Computed values

When a neutral Ge-on-Si antisite in LaRu2GeSi (I4mm) (25-atom cell) is calculated with r2SCAN+SOC, the average DOS within approximately ±0.4 eV of the Fermi level is 0.449 states/eV per atom.
When Co6Pd2Ni (C2/m) is calculated with PET-OMat-S (machine-learned potential), the VRH shear modulus G is 80.44 GPa, the VRH-averaged elastic modulus E is 207.2 GPa, the highest zone-center phonon frequency of the computed cell is 252.7 1/cm, the Hill-averaged Poisson ratio is 0.288, the longitudinal acoustic velocity (polycrystalline average) is 5.289 km/s and the v_t (polycrystal) is 2.885 km/s.
When Sr2CuB2O6 (P21/c) is calculated with mBEEF, the largest local spin magnetic moment μ_spin is 0.651 μB.
When CaAg₂Zn₂ (I4/mmm) is calculated with PET-MAD-S 1.6 (machine-learned potential), the elastic stiffness c44 is 19.71 GPa, the Hill-averaged Poisson ratio is 0.388, the longitudinal acoustic velocity (polycrystalline average) is 3.417 km/s, the v_t (polycrystal) is 1.464 km/s and the θ_D from elastic constants is 180.7 K.
When Ga₇PAs₅Sb (P1) is calculated with hybrid DFT (HSE06), the calculated maximum bandgap in the neighbourhood of the Fermi energy is 1.154 eV and the calculated E_LUMO − E_HOMO is 1.154 eV.
When HfTaMn₂ (Fm3̄m) is calculated with DFT (PBEsol), the volume per atom is 14 Å^3/atom.
When VZn₃Ga₃ (R3̄m) is calculated with DFT (r2SCAN), the elastic stiffness c33 is 184.7 GPa, the elastic stiffness c44 is 52.65 GPa, the Hill-averaged Poisson ratio is 0.247, the longitudinal acoustic velocity (polycrystalline average) is 5.229 km/s, the v_t (polycrystal) is 3.032 km/s and the θ_D from elastic constants is 401.4 K.
When SrCaPdNiAs₄ (P1) is calculated with vdW-DF3-opt2, the average DOS within approximately ±0.4 eV of the Fermi level is 0.385 states/eV per atom.
When Ag₂ZnGeSe₄ (I4̄) is calculated with hybrid DFT (HSE06), the cell length a is 6.025 angstrom and the c lattice constant is 11.09 angstrom.
We ran hybrid DFT (HSE06) on a substitutional Hf impurity at the Ta site (14-fold site) in Ta₅Al₃ (Fmmm) (on 1 of 20 sublattice sites) and found that its average DOS within approximately ±0.4 eV of the Fermi level is 0.390 states/eV per atom.
We ran DFT (r2SCAN) on a neutral H interstitial in Sc5AlN6 (Cmmm) (24-atom cell) and found that its maximum host-atom displacement Δr_max is 0.349 angstrom.
When a substitutional In impurity at the Zn site (site 1 of 6) in Mg₂Zn₆S₇Se (Cm) (on 1 of 12 sublattice sites) is calculated with MS-B86bl (remark: doubtful: it includes the strain energy of another functional's geometry), the substitution energy is 1.7 eV.
We ran DFT (PBEsol) on Ba substituting for Sr in SrSiO3 (Pm-3m) (1 in 8) and found that its substitution energy is 1.2 eV.
When Cd2Hg4Se3S3 (P1) is calculated with SOGGA11, the heat of formation is -0.3 eV atom⁻¹.
We ran EAM (force field) on the (001) surface of FePd3Cu (Cmcm) (5.8 Å film) and found that its γ_surf is 1.7 J m⁻².
When CaGa₂As₂O₇ (R32) is calculated with hybrid DFT (HSE06), the cell length a is 5.186 angstrom and the c lattice constant is 23.73 angstrom.
We ran HSE12s on a substitutional Mn impurity at the Co site (6-fold site) in inverse spinel nickel cobaltite (Imma) (on 1 of 8 sublattice sites) and found that its total spin magnetic moment of the cell is 20 μB and its largest local spin magnetic moment μ_spin is 2.916 μB.
When La2CoPtO6 (P21/c) is calculated with N12, the net magnetic moment μ is 0.3 μB/atom.
When Mn₄Co₃ (R3̄) is calculated with DFT (PBEsol) (remark: doubtful), the average DOS within approximately ±0.4 eV of the Fermi level is 0.845 states/eV per atom, the degree of spin polarisation around E_F is 58.75 % and the largest local spin magnetic moment μ_spin is 2.727 μB.
We ran rVV10 on a 2D sheet of Au₂BrI (P4₂cm) (1L) and found that its calculated energy band gap is 1.6 eV.
We ran HISS on a substitutional In impurity at the Sn site in ScPt₉Sn₂ (P4/mmm) (on 1 of 4 sublattice sites) and found that its average DOS within approximately ±0.4 eV of the Fermi level is 0.405 states/eV per atom.
We ran DFT (r2SCAN) on La₂Pt₄PdGa₃ (C222) and found that its cell length a is 5.852 angstrom, its b is 5.862 angstrom and its c lattice constant is 11.32 angstrom.
When Ba₃SrS₂H₄ (Cm) is calculated with RPA@r2SCAN, the ΔH_mix relative to Ba₂SH₂ (P3̄m1) and Sr₂SH₂ (P3̄m1) is 10.98 meV atom⁻¹.
When P substituting for O (site 2 of 4) in BiIO4 (Pca21) (1 in 16) is calculated with B3PW91, the calculated E_LUMO − E_HOMO is 1.361 eV, the total spin magnetic moment of the cell is 1 μB and the largest local spin magnetic moment μ_spin is 0.335 μB.